DFT results

formula & symmetry & system & functional & DOS within ~0.2 eV of E$_{F}$ [states/eV per atom] \\
\hline
tetragonal Zr$_{3}$Au (110) surface & P4/mmm & d$_{slab}$ = 11.3 Å & HISS+SOC & 0.804 \\